r²SCAN predicts that ScIr2Ga (Fm-3m) has an E_form of -0.87 eV atom⁻¹. r²SCAN predicts that K₂Ge(OH)₆ (#148) has an E_form of -1.44 eV atom⁻¹. r²SCAN predicts that RhIrIn₂ (#225) has an E_form of -0.33 eV atom⁻¹. r²SCAN predicts that Li₅YS₄ (#71) has an E_form of -1.71 eV atom⁻¹.